Calculated properties

According to a dielectric-dependent hybrid + spin-orbit coupling, the interface of SrZrO3 with PbZrO3 on PbZrO3(001) (remark: this method failed a lab check: barrier for electrons) has an electron barrier from the first layer into the second of -1.155 eV.